formula; case; theory; remark; ¹⁷O NMR quadrupolar coupling parameter C_Q [MHz]; quadrupolar asymmetry
amorphous gallium zinc oxide with an atomic Ga:Zn ratio of 2:1; "O atom (bonded to 3 Ga and 1 Zn; to 2 Ga and 1 Zn without the defect; 2.79 Å from the defect) at an O vacancy holding one H (charge -1; as H on metal; the missing O was bonded to 3 Ga; nearest metals Ga at 1.2 Å, Ga at 1.8 Å, Ga at 2.8 Å, Ga at 2.9 Å and Zn at 3.5 Å)"; r2SCAN; "such values missed their lab check; a learned potential made the glass; metals trap two of the electrons"; -1.25; 0.27